{"formula": "MnCl2(10-14)", "case": "reaction Mn* + 2 Cl* + 2 H2O(g) → Mn vacancy + Mn(OH)2(g) + 2 HCl(g) at a top Mn atom (originally bonded to 5 Cl), 1.58 nm² cell", "xc": "ωB97M-V//r2SCAN+rVV10", "remark": "r2SCAN+rVV10 missed its lab check on which materials etch", "energy change of the overall reaction per etched atom [eV]": 4.96}
{"formula": "SnF4 (bulk)", "sg": "I4/mmm", "case": "etch reaction SnF4(s) + 4 HNMe2(g) → Sn(NMe2)4(g) + 4 HF(g)", "xc": "ωB97M-V//r2SCAN+rVV10", "remark": "only r2SCAN+rVV10 has a lab check's verdict", "energy change of the overall reaction per etched atom [eV]": 4.09}
{"formula": "(10-10) LaCl3 surface", "case": "reaction La* + 3 Cl* + HCOOH(g) → La vacancy + LaCl2(HCOO)(g) + HCl(g) at a top La atom (originally bonded to 8 Cl), surface unit cell of 1.96 nm²", "xc": "rev-vdW-DF2//r2SCAN+rVV10", "remark": "r2SCAN+rVV10 missed its lab check on which materials etch", "energy change of the overall reaction per etched atom [eV]": 4.27}
{"formula": "α-AlF3(01-12) at the hexacoordinated surface site", "case": "reaction Al* + 3 F* + 2 THF(g) → Al vacancy + AlF3(THF)2(g) at a top Al atom (originally bonded to 6 F), surface unit cell of 1.92 nm²", "xc": "RPBE//r2SCAN+rVV10", "remark": "not checked against measurements", "energy change of the overall reaction per etched atom [eV]": 1.91}
{"formula": "bulk CdF2", "sg": "Fm-3m", "case": "etch reaction CdF2(s) + 2 Hacac(g) → Cd(acac)2(g) + 2 HF(g)", "xc": "rev-vdW-DF2//r2SCAN+rVV10", "remark": "only r2SCAN+rVV10 has a lab check's verdict", "energy change of the overall reaction per etched atom [eV]": 1.99}
{"formula": "anatase TiO2(101) covered with 10.3 F per nm²", "case": "reaction Ti* + 4 F* + 4 HNMe2(g) → Ti vacancy + Ti(NMe2)4(g) + 4 HF(g) at a top Ti atom (originally bonded to 4 O and 2 F), surface unit cell of 1.16 nm²", "xc": "r2SCAN+rVV10", "remark": "this method missed its lab check on which materials etch", "energy change of the overall reaction per etched atom [eV]": 7.76}
{"formula": "F-terminated m-ZrO2(-111) (18.0 F nm⁻²)", "case": "reaction Zr* + 4 F* + 2 C2H6(g) → Zr vacancy + ZrF2(C2H5)2(g) + 2 HF(g) at a top Zr atom (originally bonded to 6 F; already out on the surface, 6.4 Å from its lattice site), on a reconstructed surface, cell area 1.33 nm²", "xc": "r2SCAN+rVV10", "remark": "this method missed its lab check on which materials etch; the surface has many rebuilt forms, and lower ones may exist; the surface is metastable, as it has a lower form", "energy change of the overall reaction per etched atom [eV]": 7.50}
{"formula": "HfF4(100) with one added HfF4 unit", "case": "reaction Hf* + 4 F* + 2 H2(g) → HfH2F2(g) + 2 HF(g) at the added Hf atom (originally bonded to 6 F), 1.52 nm² cell", "xc": "rev-vdW-DF2//r2SCAN+rVV10", "remark": "r2SCAN+rVV10 missed its lab check on which materials etch", "energy change of the overall reaction per etched atom [eV]": 5.76}
{"formula": "PbF2 (β polymorph), (111) surface", "case": "reaction Pb* + 2 F* + Ga(NMe2)3(g) → Pb vacancy + PbF(NMe2)(g) + GaF(NMe2)2(g) at a top Pb atom (originally bonded to 7 F), surface unit cell of 1.35 nm²", "xc": "ωB97M-V//r2SCAN+rVV10", "remark": "r2SCAN+rVV10 missed its lab check on which materials etch; may include a rearrangement of the surface; the vacancy's form may be peculiar to r2SCAN+rVV10", "energy change of the overall reaction per etched atom [eV]": 2.95}
{"formula": "GaF3(01-12) at its fivefold site", "case": "reaction Ga* + 3 F* + iPrOH(g) → Ga vacancy + GaF2(OiPr)(g) + HF(g) at a top Ga atom (originally bonded to 5 F), 2.01 nm² cell", "xc": "ωB97M-V//r2SCAN+rVV10", "remark": "r2SCAN+rVV10 missed its lab check on which materials etch", "energy change of the overall reaction per etched atom [eV]": 4.68}
{"formula": "fivefold site of CrF3(01-12)", "case": "reaction Cr* + 3 F* + 3 Sn(acac)2(g) → Cr vacancy + Cr(acac)3(g) + 3 SnF(acac)(g) at a top Cr atom (originally bonded to 5 F), surface unit cell of 1.27 nm²", "xc": "HSE06-D3(BJ)//r2SCAN+rVV10", "remark": "r2SCAN+rVV10 missed its lab check on which materials etch; includes a rearrangement of the surface", "energy change of the overall reaction per etched atom [eV]": 2.94}
{"formula": "ZrF4 (bulk)", "sg": "C2/c", "case": "etch reaction ZrF4(s) + 2 Htfac(g) → ZrF2(tfac)2(g) + 2 HF(g) (tfac = trifluoroacetylacetonate)", "xc": "ωB97M-V//r2SCAN+rVV10", "remark": "only r2SCAN+rVV10 has a lab check's verdict", "energy change of the overall reaction per etched atom [eV]": 2.04}
{"formula": "amorphous HfOF2", "case": "reaction Hf* + 4 F* + 3 Hacac(g) → Hf vacancy + HfF(acac)3(g) + 3 HF(g) at a top Hf atom (originally bonded to 6 F), surface unit cell of 1.39 nm²", "xc": "RPBE//r2SCAN+rVV10", "remark": "r2SCAN+rVV10 missed its lab check on which materials etch; one site of one small amorphous model", "energy change of the overall reaction per etched atom [eV]": 1.74}
{"formula": "(01-12) InF3 surface", "case": "reaction In* + 3 F* + 2 CH3CN(g) → In vacancy + InF3(CH3CN)2(g) at a top In atom (originally bonded to 6 F), surface unit cell of 1.17 nm²", "xc": "RPBE//r2SCAN+rVV10", "remark": "not checked against measurements", "energy change of the overall reaction per etched atom [eV]": 2.17}
{"formula": "fluorinated rutile SnO2(110) slab with 9.3 surface F per nm²", "case": "reaction Sn* + 4 F* + 2 SiBr4(g) → Sn vacancy + SnF2Br2(g) + 2 SiFBr3(g) at a top Sn atom (originally bonded to 5 O and 1 F), surface unit cell of 1.29 nm²", "xc": "HSE06-D3(BJ)//r2SCAN+rVV10", "remark": "r2SCAN+rVV10 missed its lab check on which materials etch; sensitive to the slab's thickness", "energy change of the overall reaction per etched atom [eV]": 3.56}
{"formula": "ScF3(100) at its fivefold site", "case": "reaction Sc* + 3 F* + 3 iPrOH(g) → Sc vacancy + Sc(OiPr)3(g) + 3 HF(g) at a top Sc atom (originally bonded to 5 F), 1.62 nm² cell", "xc": "RPBE//r2SCAN+rVV10", "remark": "r2SCAN+rVV10 missed its lab check on which materials etch; includes a rearrangement of the surface; the vacancy's form may be peculiar to r2SCAN+rVV10", "energy change of the overall reaction per etched atom [eV]": 6.40}